Computed values

Crystal & Symmetry & System & Method & Wavenumber of the lowest-lying optical phonon at the Brillouin zone centre (negative if imaginary) [cm^-1] \\
\hline
orthorhombic NS3Sc4 & Cmmm & - & PET-MAD-S 1.6 (machine-learned potential) & 146.2 \\
tetragonal zirconium tantalum gold nitride Zr2TaAuN & P4/mmm & - & DFT-PBEsol & 82.22 \\
hexagonal hafnium zirconium titanium nitride HfZrTiN3 & P63mc & - & PET-OMat-S (machine-learned potential) & 54.59 \\
Rh2AlSi2 & P-3m1 & - & DFT-r2SCAN & 157.5 \\
hexagonal CSbTi2 & P63/mmc & - & DFT-PBEsol & 80.29 \\
tetragonal intermetallic VRuIr6 & P4/mmm & - & MACE-MPA-0 (machine-learned potential) & 104.6 \\
rhombohedral intermetallic BaIr2Co & R3m & - & DFT-PBEsol & 49.06 \\
orthorhombic gold tin antimonide AuSnSb2 & Cmmm & P = 1 GPa & PET-OMat-S (machine-learned potential) & 52.82 \\